gas-phase reaction W(CO)5(PMe3) → W(CO)5 + PMe3 / a collision-limit estimate on PBE0-D3(BJ) (remark: not checked against measurements) / log10 of the upper limit to the high-pressure-limit rate constant (s⁻¹) at 200 °C: -7.0 / log10 of the upper limit to the high-pressure-limit rate constant (s⁻¹) at 300 °C: -2.5 / log10 of the upper limit to the high-pressure-limit rate constant (s⁻¹) at 400 °C: 0.6
gas-phase reaction Hf(NHMe)(OMe)3 → Hf(OMe)3 + NHMe / PBE0-D3(BJ) (remark: not checked against measurements) / bond dissociation enthalpy at 298 K: 379.5 kJ mol⁻¹ / ΔrS(298 K, 1 bar): 197 J/(mol K)
gas-phase reaction TiEt → Ti + Et / ωB97M(2)//PBE0-D3(BJ) (remark: a ground state's spin is unsure) / bond dissociation enthalpy at 298 K: 178.8 kJ mol⁻¹
amorphous InGaZnO4, O atom (neighbours Ga at 1.89 Å (which has 4 O), Ga at 2.04 Å (5 O), Zn at 2.08 Å (4 O), Zn at 2.16 Å (4 O); 3.71 Å from the defect) at an O vacancy (charge +2; the missing O was bonded to 1 Ga and 2 Zn; nearest metals Zn at 2.3 Å, Zn at 3.0 Å, Ga at 3.4 Å, Zn at 3.5 Å and Ga at 3.6 Å) / LAK with a full core hole on r2SCAN geometries (remark: such values missed their lab check; a learned potential made the glass; includes a lasting rearrangement of the glass) / oxygen K-edge absorption threshold shift ΔE relative to the same atom in the absence of the defect: 0.08 eV / O K-edge XAS spectral centroid relative to that of the same atom in the absence of the defect: 0.04 eV
pristine (100) face of TiN, ordered monolayer of the phosphonic acid C6H7O3P (R-PO(OH)2 → RPO3H* + ½ H2, R = phenyl) / optB88-vdW on rev-vdW-DF2 geometries (remark: not checked against measurements; a small difference, which magnifies errors) / reaction energy per additional molecule as coverage goes from 3.20 to 3.74 nm⁻² (negative if favourable): -4.5 eV / reaction energy per additional molecule as coverage goes from 3.74 to 4.48 nm⁻² (negative if favourable): -3.1 eV
adsorbed MoNF₅ on β-phase Mo₂N(001) with a mixed Mo–N termination / rev-vdW-DF2 / net QTAIM charge on the adsorbate: -2.60 e / ΔWF on adsorption, 1.08 nm² per adsorbate: 1.28 eV / highest harmonic wavenumber of the adsorbate: 633 cm-1
amorphous SiO2 with 4.1 F per nm², reaction F* + MoCl5 → Cl* + MoFCl4, 1.45 nm² cell, gas at 10 Pa / transition-state theory on HSE06-D3(BJ)//r2SCAN+rVV10 (remark: r2SCAN+rVV10 missed its lab check on sticking probabilities; one patch of a glass that a learned potential made; the slab has a lower form) / lg(r_net / s⁻¹) per site, competing pathways excluded, T = 150 °C: -7.6 / lg(r_net / s⁻¹) per site, competing pathways excluded, T = 250 °C: -6.4 / lg(r_net / s⁻¹) per site, competing pathways excluded, T = 350 °C: -5.6 / lg(r_net / s⁻¹) per site, competing pathways excluded, T = 450 °C: -4.9
β-Si3N4(0001) with 6.0 NH2 and 6.0 NH per nm², band of the Si-N stretch of NH2 bonded to Si (mixed with the motion of the slab's own bonds; one mode per cell) at the reacting site before the step N-H* + SiMe3Cl → N-SiMe2Cl* + CH4, 1.5 nm² cell / r2SCAN+rVV10 (remark: such values missed their lab check in r2SCAN+rVV10) / ν̃_harm: 839 cm-1 / harmonic frequency ω of the deuterated analog (D for H): 797 cm-1